Computed values

Compound, Space group, System, Method, Result
SrYB2O6, R-3, -, DFT-r2SCAN, mass density 3.672 g/cm^3; average nearest-neighbor distance 1.575 angstrom; cell length a 5.121 angstrom; lattice constant c 17.57 angstrom; average distance from the Sr site to its 6 nearest neighbors 2.541 angstrom
Sc2SbBi, P6_3/mmc, +1.5% biaxial strain in the (0001) plane, DFT-r2SCAN, lowest zone-centre optic mode frequency (negative when imaginary) 56.78 cm-1